[r²SCAN] LaY2Ni2CuSi5Se (Pmmn, no. 59): net magnetic moment μ = 0.00 μ_B/atom
[r²SCAN] ordered Ti13Ta1.5Nb1.5N16 (R32, no. 155): density ρ = 6.71 g/cm^3, formation energy ΔEcp relative to the most competing phases = 43 meV per atom, atomisation energy per atom = 6.76 eV atom⁻¹, total density of states (TDOS) at EF = 0.42 per eV per atom
[HSEsol] HgMo2Te4 (P-3m1, no. 164): mean atomic volume = 25.3 Å3/atom
[r²SCAN] KHfAsSe (R3m, no. 160): bulk modulus = 49 GPa